Computed values

Compound, Symmetry, Case, Method, Isotropic ⁴⁷Ti hyperfine coupling a [MHz], Axial ⁴⁷Ti hyperfine coupling b (A∥ = a + 2b) [MHz], Quadrupole coupling eQVzz/h of ⁴⁷Ti [MHz], Net spin on the atom (in its Voronoi cell) [electrons]
anatase TiO2, I41/amd, "Y atom occupying a Ti lattice site next to a N atom occupying an O lattice site, charge +1, spin 1/2, about Cs symmetry, nucleus: Ti with 5 O at 1.84 to 2.12 Å and 1 N at 1.98 Å, 1.98 Å from the atom with the most spin", PBEsol on HSE06 geometries, 3.34, 0.20, 32.6, -0.016